At the r2SCAN level, Mg2NbN3 (C2/c, No. 15) (using the Mg2SbN3 cell parameters) shows a mean nearest-neighbour (NN) spacing of 2.017 Å and a ⟨dNN⟩ (Nb site, 5-fold coordination) of 2.057 Å.
According to HSE06, Mg3ZnIn2P2N8 (P1, No. 1) (using the Mg3ZnGa2P2N8 cell parameters) has a mean nearest-neighbour (NN) spacing of 1.770 Å and a ⟨dNN⟩ (In site, 4-fold coordination) of 2.100 Å.